First-principles data

Task: estimate the HSE06 + spin-orbit coupling result for tetragonal InTe [I4/mcm].
Answer: undoped electrical conductivity over relaxation time along the a axis at 300 K 0.14 ×10¹⁸ per Ω m s, undoped electrical conductivity over relaxation time along the a axis at 600 K 1.5 ×10¹⁸ per Ω m s, undoped electrical conductivity over relaxation time along the a axis at 900 K 4.2 ×10¹⁸ per Ω m s, intrinsic c-axis conductivity per unit relaxation time (σc/τ) at T = 300 K 0.089 ×10¹⁸ per Ω m s, intrinsic c-axis conductivity per unit relaxation time (σc/τ) at T = 600 K 0.91 ×10¹⁸ per Ω m s and intrinsic c-axis conductivity per unit relaxation time (σc/τ) at T = 900 K 2.6 ×10¹⁸ per Ω m s

Task: estimate the DFT-r2SCAN result for BaCuMgF7 [P21/c] (at 600 K).
Answer: cubic anharmonicity of the forces at classical thermal amplitudes as a percentage of the harmonic term 27, percent of heat-carrying phonon scattering due to four-phonon processes 11 and percentage contribution of tunneling to thermal conductivity 40

Q: What does r²SCAN + spin-orbit coupling give for electron carriers in chalcopyrite ZnSnN2 (remark: The undoped crystal's own electrons and holes change the coefficient by 10 μV/K or more up to 10¹⁸ per cm³ at 600 K and up to 10¹⁸ at 900 K, and the second set's often at heavier doping and lower temperature too. Those values hang on the gap, and on giving electrons and holes the same relaxation time. r2SCAN usually makes a gap too narrow. HSE06 gives these bands a gap of 1.18 eV)?
A: The peak thermoelectric power factor per relaxation time at 900 K for a thermopower magnitude of 100 μV/K or more is 4.8 ×10¹⁰ W/(m K² s).

Q: What does DFT-r2SCAN give for Ba3TiSn2O9 [P-3m1] (at 300 K)?
A: The heat-carrier mean free path (median) is 49 nm, the v_median of heat-carrying phonons is 3.3 km s⁻¹ and the median relaxation time τ of the heat carriers is 15 ps.